a free-standing (001) film of 6 cation layers cut from antipolar orthorhombic (Pbca) ZrO2, indexed on a 10.1 × 5.3 × 5.1 Å cell, bare, doped with 2 Al for Zr and 1 O vacancy per 53 Å² cell, dopants in the second cation layer / LDA on r2SCAN+rVV10 geometries (remark: not checked against measurements; includes a lasting rearrangement of the host) / dissolution energy of α-Al₂O₃ in the host, with monoclinic ZrO2 expelled 0.746 eV per Al / change in vacuum-level discontinuity on dopant incorporation (surface near the dopants minus remote surface) 1.02 eV